Computed values

When the N-F pair (N_{O}–F_{O}) in monoclinic hafnium oxide (P21/c, no. 14) (charge +1, spin 1/2, on the O site with 3 Hf at a mean 2.08 Å and the O site with 3 Hf at a mean 2.08 Å, about C1 symmetry, nucleus: O with 3 Hf at 2.06 to 2.16 Å, 2.75 Å from the atom with the most spin) is calculated with PBEsol on HSE06 geometries (remark: this charge is never the stable one), the isotropic ¹⁷O hyperfine constant A_iso is -3.48 MHz, the oxygen-17 anisotropic hyperfine constant b, defined by A∥ = a + 2b is -5.87 MHz, the ¹⁷O quadrupole coupling constant is 0.60 MHz and the site spin magnetisation (Voronoi-cell integration) is 0.036 electrons.
We ran r2SCAN on an O atom (bonded to 1 Ga and 2 Zn; to 2 Ga and 2 Zn without the defect; 1.71 Å from the defect) at an O vacancy (charge 0; the missing O was bonded to 1 Ga and 2 Zn; nearest metals Ga at 1.6 Å, Zn at 1.7 Å, Zn at 2.1 Å, Zn at 2.9 Å and Ga at 3.0 Å) in low-density amorphous InGaZnO4 (5.24 g/cm³) (remark: not checked against measurements; a learned potential made the glass; includes a lasting rearrangement of the glass; with the core hole its sign may differ) and found that its initial-state O 1s core-level binding energy shift relative to the O average in the defect-free film is -0.24 eV and its O 1s binding energy shift without final-state effects, relative to the same atom in the absence of the defect is 0.13 eV.